Within r²SCAN, In substituting for Ir (4-fold site) in La2Ir3AgSb4 in P-4m2 (1 in 12) is found to have an average DOS within approximately ±0.4 eV of the Fermi level of 0.380 states/eV per atom.
Within r²SCAN+D3(BJ), a substitutional Cl impurity at the S site (ClS) in CsCu3S2 in P-3m1, No. 164 (1 out of 12) is found to have a total spin magnetic moment of the cell of 1 Bohr magnetons and a highest spin moment of any atom of 0.127 Bohr magnetons.
A substitutional Au impurity at the Ni site (AuNi) (6-fold site) in Ni2Mo3O8 in P6_3mc, No. 186 (1 out of 4) was studied in TM (remark: doubtful: the moment doesn't fit the electron count, so bands are partly filled on this k-mesh), where its total spin magnetic moment of the cell equals 5.878 Bohr magnetons and its highest spin moment of any atom equals 1.588 Bohr magnetons.
Ni substituting for Cu in Pd5Cu2Sb in Fmmm (1 in 8) was studied in PET-OMat-S (machine-learned potential), where its ΔE_sub equals 0.58 eV.
the V5WRu4(110) surface in P4/mmm, No. 123 (t_film = 8.5 Å) was studied in HSE06, where its average DOS within approximately ±0.2 eV of the Fermi level equals 0.607 states/eV per atom.
A neutral Ni vacancy (VNi) (site 1 of 3) in Co5Pd4Ni3 in Cm, No. 8 (36-atom cell, μi = μi(pure element)) was studied in r²SCAN (remark: doubtful: it includes the strain energy of another functional's geometry), where its E_form equals 1.35 eV.
Within HSE06, the CoPtCuAl5(110) surface in P4mm, No. 99 (t_film = 4.0 Å) (remark: doubtful: it includes the strain energy of another functional's geometry) is found to have a surface energy γ of 1.38 J m⁻².
Within TASK, a neutral I vacancy in a sheet of CoTeI (36-atom cell) is found to have a total spin magnetic moment of the cell of 1 Bohr magnetons and a highest spin moment of any atom of 0.667 Bohr magnetons.